Simulation summary

formula & system & method & remark & result \\
\hline
non-crystalline In-Zn oxide of metal composition In:Zn = 2:1 & defectless & r2SCAN with semicore states & such values missed their lab check, which had only other elements; a learned potential made the glass & ¹¹⁵In ⟨abs(C_Q)⟩ (mean over 8 quenched cells) 214 MHz; average absolute indium-115 quadrupole coupling constant C_Q (smallest of 8 quenched samples) 200 MHz; highest per-sample mean magnitude of the ¹¹⁵In nuclear quadrupole coupling constant C_Q across 8 quenched samples 240 MHz; 1σ configurational spread of the mean ¹¹⁵In quadrupole coupling magnitude C_Q among 8 quenched configurations 13 MHz \\
amorphous In-Ga-Zn oxide (In:Ga:Zn = 1:3:6) & defect-free & r2SCAN with semicore states & such values missed their lab check, which had only other elements; a learned potential made the glass & ¹¹⁵In ⟨abs(C_Q)⟩ (mean over 8 quenched cells) 227 MHz; average absolute indium-115 quadrupole coupling constant C_Q (smallest of 8 quenched samples) 191 MHz; highest per-sample mean magnitude of the ¹¹⁵In nuclear quadrupole coupling constant C_Q across 8 quenched samples 286 MHz; 1σ configurational spread of the mean ¹¹⁵In quadrupole coupling magnitude C_Q among 8 quenched configurations 34 MHz \\
amorphous phase of In-Ga-Zn-O with 2:3:1 cation stoichiometry & 24 In atoms, quenched structure 6, no defects & HSE06 on r2SCAN geometries & such values missed their lab check, which had only other elements; a learned potential made the glass & mean absolute C_Q(¹¹⁵In) (all sites) 232 MHz; average absolute nuclear quadrupole coupling constant (C_Q) of ¹¹⁵In for the 10 sites with 5-fold oxygen coordination 271 MHz; average absolute nuclear quadrupole coupling constant (C_Q) of ¹¹⁵In for the 13 sites with 6-fold oxygen coordination 203 MHz \\
non-crystalline In-Ga oxide of metal composition In:Ga = 1:5 & 12 In atoms, quenched structure 8, no defects & r²SCAN & such values missed their lab check, which had only other elements; a learned potential made the glass & mean absolute C_Q(¹¹⁵In) (all sites) 222 MHz; average absolute nuclear quadrupole coupling constant (C_Q) of ¹¹⁵In for the 5 sites with 5-fold oxygen coordination 226 MHz; average absolute nuclear quadrupole coupling constant (C_Q) of ¹¹⁵In for the 6 sites with 6-fold oxygen coordination 217 MHz \\